DFT results

According to WC, a (0001)-oriented film of Ta2Nb5 (about 13 Å thick ({111} on the underlying cubic axes)) has an average DOS within approximately ±0.2 eV of the Fermi level of 1.209 states/eV per atom. At the hybrid DFT (HSE06) level, LaNb2Al4(100) in #139 (10.5 Å film) shows an average DOS within approximately ±0.2 eV of the Fermi level of 0.486 states/eV per atom.